{"formula": "clean (100) surface of TiN", "case": "reaction MoO2Cl2 → MoO2Cl* + Cl* at a full inhibitor layer of 1,2,4-triazole (bound by triazole → C2H2N3* + ½ H2; 5.6 per nm²), less one molecule per cell,, 1.78 nm² of surface per supercell", "xc": "r2SCAN+rVV10", "remark": "its electronic state is in doubt", "Bader charge on the reacting Ti atom in the transition state [e]": 1.91, "Bader charge on the reacting Mo atom in the transition state [e]": 2.50, "Bader charge on the reacting Cl atom in the transition state [e]": -0.71}